{"formula": "the product complex of the gas-phase protolysis Cu(acac)2 + HI → Cu(acac)I + Hacac", "case": "doublet; Hacac: acetylacetone (enol), acac: acetylacetonate", "xc": "PW6B95-D3(BJ)//ωB97X-D3(BJ)", "remark": "not checked against measurements", "298 K enthalpy referenced to the isolated reactants [kJ/mol]": -58.3}
{"formula": "precursor complex in the gas-phase ligand metathesis of ScBr₃ with Al(CH₃)₃ giving Sc(CH₃)Br₂ and Al(CH₃)₂Br", "case": "singlet state", "xc": "PW6B95-D3(BJ)//ωB97X-D3(BJ)", "remark": "not checked against measurements", "298 K enthalpy referenced to the isolated reactants [kJ/mol]": -80.9}
{"formula": "the reactant complex of the gas-phase ligand exchange WF6 + AlH3 → WHF5 + AlH2F", "case": "singlet", "xc": "r2SCAN-D4//ωB97X-D3(BJ)", "remark": "not checked against measurements", "298 K enthalpy referenced to the isolated reactants [kJ/mol]": -21.5}
{"formula": "an intermediate of the gas-phase protolysis TiBr4 + N2H4 → Ti(NH2NH)Br3 + HBr", "case": "singlet, whose only reacting bonds are the old H-N and the new Ti-N", "xc": "ωB97M-V//ωB97X-D3(BJ)", "remark": "not checked against measurements", "298 K enthalpy referenced to the isolated reactants [kJ/mol]": -4.5}